Simulation summary

TiO2-II, (010)-plane biaxial strain: +3%, cell clamped out of plane | PW91 | calculated direct band gap: 2.295 eV; vs experiment: unstrained TiO2 (anatase, I41/amd): smallest direct gap 3.5 eV
ZnTe | GW (G₀W₀@PBE) | calculated direct band gap: 2.143 eV; vs experiment: band gap 2.26 eV (cubic, 300 K)
chalcopyrite LiAlTe2, using the LiGaTe2 cell parameters | HSE06@PBE | calculated direct band gap: 3.047 eV
ordered Na0.5Li0.5BaAs (P-62m, hexagonal), under biaxial strain of -1.5% in the (10-10) plane | DFT (PBE) | calculated direct band gap: 0.627 eV
BaPbHf2O6 (Pmm2, orthorhombic) | DFT (PBEsol) | calculated direct band gap: 3.657 eV
InGa2As3 (I-4m2, tetragonal) | LAK | calculated direct band gap: 0.968 eV
Mg3Cd3S5Se (P3m1, trigonal), applied [1-100]–[11-20] shear of +6.75% | HSE06@PBE | calculated direct band gap: 2.391 eV
ordered Na0.5Li0.5H (P4/mmm, tetragonal), (001)-plane biaxial strain: +2%, cell clamped out of plane | DFT (r2SCAN) | calculated direct band gap: 4.522 eV